DFT results

We ran r²SCAN on HSE06 geometries on Cl on a lattice site (Cl_C) in cubic diamond (carbon) (charge +1, spin 1, about C2v symmetry, nucleus: C with 4 C at 1.53 to 1.56 Å, 2.55 Å from the atom with the most spin, mean of 2 alike) and found that its net spin on the atom (in its Voronoi cell) is 0.017 electrons.

When the isolated neutral Ca–Sn diatomic system (lowest electronic state found, spin-unrestricted) is calculated with scalar-relativistic r²SCAN, the expectation value of S² (0.25 Å apart) is 1.00, the expectation value of S² (0.3 Å apart) is 0.00, the expectation value of S² (0.35 Å apart) is 2.00, the expectation value of S² (0.4 Å apart) is 2.01, the expectation value of S² (0.45 Å apart) is 2.01 and the expectation value of S² (0.5 Å apart) is 2.01.

When an O atom (bonded to 1 Zn at 2.01 Å, 1 In at 2.06 Å and 2 Hf at 2.23 to 2.58 Å; 0.5 Å into the amorphous InGaZnO4 from the interface) in a stack of amorphous HfO2 film on amorphous InGaZnO4 is calculated with HSE06 ΔSCF (remark: atoms' shifts narrowly missed their lab check; one small model of the interface), the core-level O 1s binding-energy shift (relative to the mean line inside the amorphous InGaZnO4) is -0.73 eV.

When the reaction Si3H8(g) → Si2H5* + SiH3* (dissociative adsorption; the two halves go to facing atoms of two dimer rows) at whichever two nearby dimer atoms give the lowest path (bare Ge and bare Ge) on clean Ge(001)-2×1 (2.56 nm² cell) is calculated with transition-state theory on rev-vdW-DF2//r²SCAN+rVV10 (remark: r2SCAN+rVV10 missed its lab check on barriers), the log10 of the rate of crossing the barrier in s⁻¹ (from the gas at 1 Torr, per free site, 300 °C) is -0.7, the log10 of the rate of crossing the barrier in s⁻¹ (from the gas at 1 Torr, per free site, 400 °C) is -0.6, the log10 of the rate of crossing the barrier in s⁻¹ (from the gas at 1 Torr, per free site, 500 °C) is -0.4, the log10 of the rate constant of crossing the barrier in s⁻¹ (from the adsorbed state, 300 °C) is 6.3, the log10 of the rate constant of crossing the barrier in s⁻¹ (from the adsorbed state, 400 °C) is 7.1 and the log10 of the rate constant of crossing the barrier in s⁻¹ (from the adsorbed state, 500 °C) is 7.8.